Calculations on Ca<sub>2</sub>AgAs in #225 with PBEsol yield a bulk modulus of 51 GPa.